Within DFT (LDA), Cu2PbPAs in P4mm (remark: doubtful: it includes the strain energy of another functional's geometry) is found to have a formation energy of 0.1 eV per atom.

Within PET-OMat-S (machine-learned potential), PbS2Se2W in P2/m (remark: doubtful: it includes the strain energy of another functional's geometry) is found to have a formation energy of -0.3 eV per atom.

C2GeRe6Sn in P4/mmm was studied in DFT-PBE, where its formation energy equals 0.6 eV per atom.

Within PET-OMat-S (machine-learned potential), Mg4Pd in Ccce is found to have a formation energy of -0.2 eV per atom.

CdFeSeTe in R3m was studied in PET-OMat-S (machine-learned potential) (remark: not the ground state), where its formation energy equals -0.1 eV per atom.

Within PET-OMat-S+D3(BJ) (machine-learned potential), CaCl2-type Br2Ca in Pnnm is found to have a formation energy of -2.3 eV per atom. In experiments on it, the formation enthalpy is -682.8 kJ/mol, or -2.359 eV/atom.

Within DFT (LDA), AlAs2Sc in P4/mmm is found to have a formation energy of -0.8 eV per atom.

C2In2Mn3Ru3 in P-4m2 was studied in DFT-r2SCAN (remark: doubtful: it includes the strain energy of another functional's geometry), where its formation energy equals 0.0 eV per atom.

Within SevenNet-0 (machine-learned potential), GeHfO8Si2 in Cm is found to have a formation energy of -2.5 eV per atom.

Within MACE-MPA-0 (machine-learned potential), Cu2TiSnO6 in R3 is found to have a formation energy of -1.6 eV per atom.

Ga2NP in P3m1 was studied in DFT-r2SCAN, where its formation energy equals -0.3 eV per atom.

Within DFT (LDA), GePb3 in P-4m2 (remark: doubtful: it includes the strain energy of another functional's geometry) is found to have a formation energy of 0.3 eV per atom.

ordered ZrS0.5Se1.5 in P3m1 was studied in PBE+D3(BJ), where its formation energy equals -1.3 eV per atom.

Within DFT-PBEsol, CoNi in P63/mmc is found to have a formation energy of 0.0 eV per atom.

Within DFT-PBE, GaIn2P2Sb in P3m1 (remark: doubtful: it includes the strain energy of another functional's geometry) is found to have a formation energy of -0.2 eV per atom.

Within MACE-MPA-0 (machine-learned potential), Si3P4 in Fd-3m is found to have a formation energy of 0.0 eV per atom.